We ran optB88-vdW//rev-vdW-DF2 on the reaction Mo(cyclo[CCHCHCHCHCH])* → Mo* + cyclo[CCHCHCHCHCH]* on Mo(321) precovered with 7.2 C per nm² (1.11 nm² cell) (remark: the same calculation in rev-vdW-DF2 missed its lab check on clean surfaces' barriers; the barrier may be far too high, as the path may not begin at the reactant's lowest pose; the surface itself rearranges) and found that its transition-state destabilisation relative to the clean surface, both energies referenced to the gas (positive = less stable) is -0.43 eV.
When the reaction Ru(chd)(CO)3* → Ru(CO)3* + chd* on Ru(0001) precovered with 3.8 NH per nm² (1.59 nm² cell, chd: 1,3-cyclohexadiene) is calculated with r2SCAN+rVV10//rev-vdW-DF2 (remark: the same calculation in rev-vdW-DF2 missed its lab check on clean surfaces' barriers; the barrier may be too high, as the path starts above the reactants' lowest state; only an estimate, as no saddle converged; the clean surface's value is doubtful), the transition-state destabilisation relative to the clean surface, both energies referenced to the gas (positive = less stable) is 1.53 eV.
We ran RPBE//rev-vdW-DF2 on the reaction Ir(EtCp)(chd)* → Ir(cyclo[C(CHCH3)CHCHCHCH])(chd)* + H* on Ir(211) precovered with 7.7 O per nm² (1.82 nm² cell, chd: 1,3-cyclohexadiene) (remark: DFT didn't follow the whole path; it binds differently on the clean surface; the clean surface's value is doubtful) and found that its transition-state destabilisation relative to the clean surface, both energies referenced to the gas (positive = less stable) is 4.38 eV.